DFT results

BaO6SnSrZr (space group I-4) by HSE06 (remark: doubtful: it includes the strain energy of another functional's geometry) -> energy of mixing from Sr2ZrSnO6 and Ba2ZrSnO6 in the I4/m structure 9.267 meV/atom